First-principles data

- Ni2ZnGe [Fm-3m], neutral Ni-on-Zn antisite, 32-atom cell: LDA density of states within about 0.4 eV of the Fermi level 0.535 states/eV per atom
- LaCuSb2 [P4/nmm], (100) surface, 8.7 Å film: PBE+D3 density of states within about 0.2 eV of the Fermi level 0.378 states/eV per atom
- face-centered cubic titanium: PBE bulk modulus 107 GPa [observed: Ti (α, P63/mmc): bulk modulus = 108.4 GPa]
- FeCoB [Fmmm]: PBEsol lattice constant a 4.142 Å, lattice constant b 6.967 Å, lattice constant c 7.154 Å, density 8.082 g/cm³, mean distance to the nearest neighbour 2.112 Å, shortest distance between two atoms 2.071 Å